DFT results

| crystal | space group | method | result |
|---|---|---|---|
| Ag₅SeO₆ | C2/m | r²SCAN | ε_2 at 3 eV excluding the intraband (Drude) term 2.2; ε_2 at 5 eV excluding the intraband (Drude) term 3.6 |
| TlRb₄SbCl₁₂ | P4/mmm | r2SCAN+rVV10 | VBM-referenced center of mass of the occupied Sb 5s partial DOS -11.19 eV; number of electrons in occupied 5p states per Sb atom 2.2; number of electrons in occupied 3p states per Cl atom 5.5; VBM-referenced center of mass of the occupied Cl 3p partial DOS -1.87 eV |
| Ga₂Au₂HfLa | P6̄m2 | r²SCAN | La 5d PDOS at E_F (states/eV/La atom) 1.02; La 4f PDOS at E_F (states/eV/La atom) 0.066; Hf 5d PDOS at E_F (states/eV/Hf atom) 0.84; Au 5d PDOS at E_F (states/eV/Au atom) 0.071; Ga 4s PDOS at E_F (states/eV/Ga atom) 0.017; Ga 4p PDOS at E_F (states/eV/Ga atom) 0.20 |
| Co21B6Sb2 | Fm-3m | r²SCAN | number of electrons in occupied 5p states per Sb atom 3.5; band center ε_5p − E_F of occupied Sb states -5.29 eV |
| ZnNi₆Ta | P4/mmm | r²SCAN | mean Ta Bader volume 12.2 Å³; mean Ni Bader volume 11.5 Å³; mean Zn Bader volume 10.6 Å³ |
| Pd3In8Ga | Pm-3m | r²SCAN | unscreened free-carrier plasma energy ħω_p 6.03 eV; lowest volume plasmon energy E_p 11.97 eV; plasmonic quality factor −ε_1/ε_2 at 633 nm 0.60; α_s (opaque sample) 24 %; daylight transmission at 10 nm thickness 17 %; average interband ε₂ between 800 and 2500 nm 55 |
| ReHfSi | P6̄2m | r²SCAN | real part of the dielectric function at 633 nm 25; imaginary permittivity ε″ at 633 nm 16 |
| Ti₃SeBr₇ | P3 | r2SCAN+U+rVV10 | computed E_g 1.46 eV |
| Re₂ThLa₂N₆ | I4/mmm | r²SCAN | heat of formation -1.17 eV per atom |
| BiAu₆Pd₂ | C2/m | r²SCAN | volume per atom 18.0 A^3/atom |
| YAg2Zn10 | Fmmm | r²SCAN | volume per atom 15.9 A^3/atom |
| Ga₇Rh₂Mg₃ | C2/c | r²SCAN | density of states at the Fermi level 0.30 per eV per atom |